Calculated properties

Q: What does ωB97X-D3(BJ) give for gaseous MnH(CO)3⁺ (sextet, cation of: tricarbonylhydridomanganese) (remark: a ground state's spin is unsure)?
A: The manganese–hydrogen distance is 1.631 Å, the distance between the central Mn atom and a coordinating C atom is 2.328 Å, the C–Mn–C interatomic angle is 102 deg and the ∠C–Mn–H is 116 deg.